monoclinic ZrSc5N4 (space group C2/m) by r2SCAN → electronic density of states at the Fermi level N(E_F) 0.31 per eV per atom
monoclinic In3Ti4Sc2C3 (space group C2/c) by r2SCAN → electronic density of states at the Fermi level N(E_F) 0.44 per eV per atom